{"compound": "Zr diffusion along the coincidence interface of Cu(111) with Ti(0001)", "system": "4:3 lattice match, 30° rotation, strains of -0.6% and -0.6% in Ti", "method": "RPBE", "remark": "the same calculation in r2SCAN missed its lab check; an idealized interface", "energy penalty for substitutional occupancy by Zr relative to its most stable state there [eV]": 0.00, "energy of the Zr_Cu–v_Cu pair above the most favourable Zr configuration there [eV]": 0.35, "energy difference between the Zr interstitial or interstitialcy and the most stable state of Zr there [eV]": 0.49}